First-principles data

1. L12 GaPt3 [Pm-3m]: PBE compression modulus 216 GPa
2. Co2LuGeSi [P4/nmm]: r2SCAN compression modulus 156 GPa
3. Al2BaSe4 [I422]: r2SCAN compression modulus 31 GPa
4. Be4MgB3 [P4/mmm]: r2SCAN compression modulus 139 GPa